Within r2SCAN+U, the yttrium iron chromium oxide Y₂FeCrO₆ [P2₁/c] is found to have a bulk modulus B_0 of 200 GPa.